Crystal  Symmetry  System  Method  Result
GeSi₃  No. 115  As interstitial (Asᵢ), ordered phase of the alloy  HSE06 hybrid DFT  closest arsenic–germanium distance, charge state +1 2.32 Å; closest arsenic–silicon distance, charge state 0 2.26 Å; closest arsenic–silicon distance, charge state -1 2.25 Å
Ge₄Se₃S  No. 2  As substituting for Se (AsSe), atomically ordered alloy, substitution at the 2i Wyckoff site, 3 neighbouring Ge atoms, average site–Ge distance 2.57 Å  HSE06 hybrid DFT  closest arsenic–germanium distance, charge state 0 2.51 Å; displacement of As from the lattice site in charge state 0 0.19 Å; closest arsenic–germanium distance, charge state -1 2.52 Å; displacement of As from the lattice site in charge state -1 0.15 Å
zinc-blende GeSi  -  As interstitial (Asᵢ)  DD-RSH-CAM  closest arsenic–germanium distance, charge state +1 2.43 Å; closest arsenic–germanium distance, charge state 0 2.34 Å; closest arsenic–silicon distance, charge state -1 2.22 Å